At the rev-vdW-DF2 level, Mo₈O₂₃ in P2/c (remark: not checked against measurements) shows an E_form of -2.06 eV atom⁻¹. As measured, it has a formation enthalpy of -1.9471 eV/atom (298 K).